r²SCAN+rVV10 predicts that an unsupported 8-cation-layer (011) slab cleaved from ferroelectric o-Hf0.5Zr0.5O2 (Pca21) (polar axis c, Hf and Zr in alternate planes, bare) (remark: not checked against measurements; it may have no barrier to the lower form; only metastable) has a vacuum level difference between the polar faces (positive minus negative) of -1.74 eV.